We ran r²SCAN+rVV10 on ScTe2(201) [No. 205] (remark: perhaps lowered by a distortion) and found that its specific surface energy is 0.3 J/m2. We ran PBEsol on B2 RuAl(310) [No. 221] and found that its specific surface energy is 2.8 J/m2. When Cu2TaO4(010) [No. 2] is calculated with r²SCAN+U+rVV10, the specific surface energy is 0.6 J/m2. When the (110) surface of Y4Pd3 [I-43d] is calculated with r2SCAN, the specific surface energy is 1.1 J/m2.